First-principles data

| formula | space group | system | functional | remark | result |
|---|---|---|---|---|---|
| interstitial O$_2$ in a-InGaZnO with In:Ga:Zn = 1:2:1 | - | at a site beside a void where it rests at charge 0 as a triplet O2 molecule, with O bonded to no metal, and O bonded to Zn at 2.32 Å | HSE | a learned potential made the glass; not checked against measurements, and a related check on crystals missed; one site in one model | (0/−2) defect level below the bottom of the conduction band 0.77 eV; (0/−1) defect level below the bottom of the conduction band 1.01 eV; (−1/−2) defect level below the bottom of the conduction band 0.52 eV |
| gaseous BMeF2 | - | name: difluoro(methyl)borane | PBE0-D3(BJ)//ωB97X-D3(BJ) | - | IE_v 12.89 eV |
| w-AlN | - | W in an interstitial position ($\mathrm{W_{i}}$), in the lowest form on its migration path | GGA-PBEsol | not checked against measurements | relaxation volume (charge state +2, electron reservoir at the VBM) 15.9 Å³; relaxation volume of the defect with charge +2, electron chemical potential at the CBM 29.1 Å³ |
| gas-phase dissociation NbO(OMe) → NbO + OCH3 | - | - | r²SCAN-D4//ωB97X-D3(BJ) | not checked against measurements | D_0 4.08 eV |
| Ru(C$_2$H$_5$)(CO)* fragmentation step giving Ru(CO)* + C$_2$H$_5$* on an Ru(0001) slab | - | - | optB88-vdW//rev-vdW-DF2 | the same calculation in rev-vdW-DF2 missed its lab check | E$_a$ from the adsorbed reactant 0.54 eV |
| transition state for diffusion of H into the stepped Mo(321) surface | - | 1.8 H atoms/nm², between its most stable site on the surface and that up to 2.15 Å deep | rev-vdW-DF2 | - | height of the hydrogen atom over the uppermost atoms of the pristine surface -2.16 Å; nearest H–Mo separation 1.79 Å; net charge on hydrogen (Bader partitioning) -0.46 e |
| 4H-SiC | P6$_3$mc, #186 | defect pair of O in an interstitial position and Cl incorporated on the C sublattice ($\mathrm{O_{i}}$–$\mathrm{Cl_{C}}$), in its lowest form at each charge | HSE | not checked against measurements | ΔE^f (q = +1, E$_F$ = E$_v$, hydrostatic, ΔV/V$_0$ = -1.5%) 402 meV; ΔE^f (q = +1, E$_F$ = E$_v$, hydrostatic, ΔV/V$_0$ = +1.5%) -393 meV; formation energy at -1% strain under [100] uniaxial stress relative to the unstrained crystal, charge state +1, energetically most favourable orientation, Fermi level at the valence band maximum 148 meV; formation energy at +1% strain under [100] uniaxial stress relative to the unstrained crystal, charge state +1, energetically most favourable orientation, Fermi level at the valence band maximum -190 meV |
| InGaZnO4 (R3m) with Si on 6.25% of the In sites (7.7×10²⁰ cm⁻³) | - | crystal with Ga and Zn in separate layers, periodic array of neutral dopants, at the undoped r2SCAN lattice, no spin-orbit coupling | r²SCAN | the same calculation in HSE06 missed its lab check | increase in the optical gap ΔE$_g$,opt (undoped host, rigid bands, equal electron density) 1.005 eV; rigid-band conductivity effective mass of the pure host at the same free-electron density 0.391 mₑ; ħω_p (unscreened, undoped host in the RBA, equal electron density) 1.64 eV |
| Ta(NMe2)5 adsorbed on amorphous InGaZnO4 with 6.9 OH per nm² | - | coverage 0.86 per nm², reacted: TaC10H31N5 (with H from the surface, on Ga and O) | RPBE-D3//r²SCAN+rVV10 | not checked against measurements; one small patch, and a learned potential made the glass; the surface is metastable, as it has a lower form; other products may be lower | energy of reactive adsorption from the gas phase, negative for exothermic adsorption -1.92 eV |
| LuRh4B4 | P42/nmc | r2SCAN structure | LAK + Boltzmann transport with a constant mean free path | the same calculation in r2SCAN missed its lab check | apparent Hall density at T = 295 K based on the magnitude of the average R$_H$ 4.68 ×10²² cm⁻³; Hall mobility at 295 K divided by the mean free path in nm 0.965 cm²/Vs |
| amorphous In-Zn oxide (In:Zn = 1:2) | - | O atom (neighbours In at 2.06 Å (which has 3 O), In at 2.19 Å (6 O), In at 2.20 Å (6 O); 1.71 Å from the defect) at an O vacancy holding two H (charge 0; as two H on metals; the missing O was bonded to 4 In; nearest metals In at 2.3 Å, In at 2.6 Å, In at 2.6 Å, In at 2.8 Å and Zn at 3.0 Å) | HSE06 on r²SCAN geometries | such values missed their lab check; a learned potential made the glass | nuclear quadrupole coupling constant C_Q of ¹⁷O 4.70 MHz; electric-field-gradient (EFG) asymmetry η 0.71 |
| a-Si$_3$N$_4$ with an areal density of 4.3 per nm² for NH$_2$ and 4.3 per nm² for NH | - | reaction N-H* + HfCp(NMe2)3 → N-Hf(C5H5)(NMe2)2* + HNMe2 (HfCp(NMe2)3 = (cyclopentadienyl)tris(dimethylamido)hafnium) at a full inhibitor layer of acetylacetone (enol) (bound by Hacac + NH2* → C5H7O2* + NH3; 3.4 per nm²), less one molecule per cell,, 1.16 nm² cell | HSE06-D3(BJ)//r²SCAN+rVV10 | not checked against measurements; from a constrained structure, not a true saddle; its edge-sharing tetrahedra may be unusually reactive; one patch of a glass that a learned potential made; the slab has a lower form | transition-state level, with the zero of energy at the separated reactants 1.50 eV; activation barrier from the adsorbed state 2.38 eV; E$_{TS}$(inhibited) − E$_{TS}$(uninhibited), each at its best site 2.09 eV |
| gas-phase DI channel e⁻ + IrOCl₄ → 2e⁻ + IrCl₄⁺ + O | - | - | B2GP-PLYP-D3(BJ)//ωB97X-D3(BJ) | not checked against measurements | thermochemical onset at 0 K 12.41 eV |
| one In atom on free-standing monolayer InSe with one Se vacancy in the upper face | - | at the transition state for passing through | r²SCAN+rVV10 | - | height relative to the layer mid-plane (negative below) -0.87 Å; Bader partial charge of indium 0.41 e; Hirshfeld spin population of In, N↑ − N↓ 0.10 Bohr magnetons; total spin moment M$_{tot}$ 1 Bohr magnetons; r$_{min}$(In–Se) 2.66 Å; shortest In-In separation 2.87 Å |
| vacancy on an inner site of N in free-standing monolayer WSi2N4 | - | - | HSE | - | thermodynamically stable charge state with the Fermi level at mid-gap 0.00 e; maximum stable charge state 1 e; most negative stable charge state -1 e |
| CeO$_2$ | Fm$\bar{3}$m, #225 | fluorite-type structure, in tension along [111], other stresses relaxed | r²SCAN | - | volume change at 15% tensile strain 6.5 %; volume change at 17.5% tensile strain 8.0 %; volume change at 20% tensile strain 9.6 % |
| gaseous Ta(NtBu)Cl3 | - | name: (tert-butylimido)trichlorotantalum | ωB97X-D3(BJ) | - | Ta–N distance 1.734 Å; central atom–ligand distance d(Ta–Cl) 2.296 Å; Cl–Ta–Cl angle 112 deg; Cl–Ta–N angle 107 deg |
| CH$_3$NCH* fragmentation step giving CH$_3$N* + CH* on an W(110) slab | - | - | rev-vdW-DF2 | not checked against measurements | surface reaction energy ΔE, each adsorbate in its own cell -1.26 eV |
| the reaction SiH2Br* → SiHBr* + H* on Si/Ti-terminated C54-TiSi2(131) (axes a < b < c) | - | - | r²SCAN+rVV10//rev-vdW-DF2 | the same calculation in rev-vdW-DF2 missed its lab check; the barrier may be too low, as DFT didn't follow the whole path | E$_a$ from the adsorbed reactant 0.35 eV |
| amorphous SiO$_2$ with a surface OH concentration of 4.1 per nm² | - | reaction O-H* + SiMe3(OMe) → O-SiMe2(OMe)* + CH4 (first ligand exchange), 1.45 nm² cell | ωB97M-V//r²SCAN+rVV10 with a CCSD(T) cluster correction | r2SCAN+rVV10 missed its lab check on barriers; a higher saddle may lie on the way; one patch of a glass that a learned potential made; the reference surface relaxed to a lower form | activation energy from the adsorbed state 2.09 eV; ΔE‡ measured from the infinitely separated reactants 1.04 eV; reverse activation barrier measured from the adsorbed final state 3.00 eV; E$_a$,overall incl. desorption (largest energy increase from any state to a later one) 2.09 eV |
| the gas-phase reaction IrH(PF3)4 + NH3 → Ir(NH2)(PF3)4 + H2 | - | - | CCSD(T)//PBE0-D3(BJ) | not checked against measurements; a lower saddle may have been missed; the barrier from the reactants' complex may be much higher | enthalpy of activation, ΔH‡, at T = 298 K for a single step, with separated reactants as the zero of enthalpy 328.0 kJ mol⁻¹ |
| zincblende Si$_{0.5}$Ge$_{0.5}$ | F$\bar{4}$3m, #216 | B in an interstitial position ($\mathrm{B_{i}}$), an ordered alloy, charge 0, spin 1/2, about Cs symmetry, nucleus: Si with 4 Ge at 2.40 to 2.46 Å, 5.85 Å from the atom with the most spin | HSE | this charge is never the stable one; the isotropic part lacks core polarization | isotropic ²⁹Si hyperfine parameter A$_{iso}$ -57.2 MHz; anisotropic HF interaction constant b for ²⁹Si (defined by A∥ = a + 2b) -4.02 MHz |
| polar orthorhombic (Pca21) HfO2 with Al on 6.25% of the cation sites, Ti on 3.12% of the cation sites and compensating vacancies on 1.56% of the O sites | - | stress-free, one quasi-random Hf29Al2TiO63 cell, single domain, axis 1 the long one and 3 along the polarization as counted from fluorite | DFT-LDA | not checked against measurements | elastic stiffness C$_{11}$ 365 GPa; elastic stiffness C$_{22}$ 401 GPa; elastic stiffness C$_{33}$ 409 GPa; elastic stiffness C$_{23}$ 139 GPa; elastic stiffness C$_{13}$ 122 GPa; elastic stiffness C$_{12}$ 152 GPa |
| OH-terminated amorphous HfO$_2$ (6.7 OH nm⁻²) | - | reaction [C2F3O2]* + HfCl4 → Cl* + [C2F3O2]HfCl3* at a full inhibitor layer of CF3COOH (bound by CF3COOH + OH* → C2O2F3* + H2O; 4.2 per nm²), less one molecule per cell,, 1.19 nm² cell | rev-vdW-DF2//r²SCAN+rVV10 | not checked against measurements; one patch of a glass that a learned potential made | reaction energy with the products still adsorbed, referenced to the separated reactants -0.21 eV |
| reaction HF* → F* + H* on Al-terminated θ-CuAl2(001) precovered with 10.9 F per nm² | - | 1.46 nm² cell | r²SCAN+rVV10//rev-vdW-DF2 | the same calculation in rev-vdW-DF2 missed its lab check on clean surfaces' barriers; the surface itself rearranges; the layer rearranges into a lower form than its reference; the layer has a lower arrangement that the search missed; the barrier may be too high, as the path starts above the reactants' lowest state; counts from the reactant's rearranged layer; the top may be too high, as its layer is in a higher form than the reactant's; the search may have missed a lower arrangement of the layer; may include a further rebuilding of the surface; the saddle is mainly another motion than the bond's breaking | E$_a$ from the adsorbed reactant 1.21 eV |
| polar orthorhombic ZrO$_2$ whose cation sites are 6.25% Gd and 3.12% Ce, with 1.56% of the O sites vacant to compensate | - | stress-free, one quasi-random Zr29Gd2CeO63 cell, single domain, axis 1 the long one and 3 along the polarization as counted from fluorite | r²SCAN+rVV10 | not checked against measurements | e$_{33}$ -1.51 C m⁻²; e$_{31}$ -1.17 C m⁻²; e$_{32}$ -1.81 C m⁻²; e$_{15}$ -0.12 C m⁻²; e$_{24}$ 0.74 C m⁻² |
| Al$_3$Os$_2$ | I4/mmm, #139 | interstitial Al ($\mathrm{Al_{i}}$) | r²SCAN | not checked against measurements; uses lower magnetic states in which it wasn't relaxed | defect formation energy (effective), E$_f$^eff, for the on-stoichiometry crystal at 300 °C 5.25 eV |
| amorphous In-Ga-Zn oxide (In:Ga:Zn = 3:2:1) | - | O atom (bonded to 4 In at 2.12 to 2.30 Å), defect-free, quenched sample 2 | LAK on r²SCAN geometries | such values missed their lab check; a learned potential made the glass | nuclear quadrupole coupling constant C_Q of ¹⁷O -2.14 MHz |
| amorphous SiOₓ with x = 1.5 (modelled as Si44O66) | - | reaction Si-Si + HF → Si-F + H-Si of one molecule with one Si-Si bond, at one 2.33 Å bond picked as typical, with the attacked Si bonded to 1 O and 3 Si, and the leaving Si to 3 O and 1 Si at angles of 105°, 110° and 115° to the bond | r²SCAN on r²SCAN+rVV10 geometries | barely checked against measurements; the glass is a bond-switching model; other bonds change too; probably about 0.2 eV too low, to judge by coupled cluster on molecules | transition-state energy relative to the gas-phase molecule and pristine glass 1.27 eV; activation barrier ΔE‡ referenced to the molecule's most stable precursor state at the bond 1.13 eV |
| bare Ru(0001) versus amorphous SiO2 with 4.1 OH per nm² | - | initial uptake of (ethylcyclopentadienyl)(pyrrolyl)ruthenium with no inhibitor, precursor at 10 Pa | transition-state theory on rev-vdW-DF2//r²SCAN+rVV10 (no better than guessing on published processes) | this method missed its lab check on sticking probabilities; first steps on ideal surfaces, not a film's selectivity; one patch of a glass that a learned potential made; the slab has a lower form; this approach missed its lab check on selectivity; uptake on Ru(0001) may be too high; uptake on SiO2 is rough | log10 of the uptake rate ratio of Ru(0001) to SiO$_2$ at 250 °C 5.6; log10 of the uptake rate ratio of Ru(0001) to SiO$_2$ at 350 °C 4.8 |
| the reaction MoO2Br* → MoOBr* + O* on Si-terminated Mo3Si(110) | - | - | harmonic transition-state theory on RPBE//rev-vdW-DF2 | - | log10(k$_f$/s⁻¹) at 200 °C 6.1; log10(k$_f$/s⁻¹) at 300 °C 7.3; log10(k$_f$/s⁻¹) at 400 °C 8.2; base-10 logarithm of the per-site reverse rate constant in s⁻¹ at 300 °C and unit coverages 7.6 |
| GaNi$_2$ | P6$_3$/mmc, #194 | r2SCAN structure | PBEsol + Boltzmann transport with a constant mean free path | the same calculation in r2SCAN missed its lab check; the lattice has imaginary phonons at 295 K in one or more functionals; a component's sign depends on the scattering that is assumed; so anisotropic that a polycrystal's value can lie far from the mean | normal Hall coefficient at 295 K (low field along a, negative for n-type conduction) 0.067 ×10⁻¹⁰ m³/C; low-field ordinary Hall coeff. (295 K, B ∥ c, n-type negative) 0.841 ×10⁻¹⁰ m³/C; ordinary ⟨R$_H$⟩ (295 K, B → 0, orientation average) 0.325 ×10⁻¹⁰ m³/C |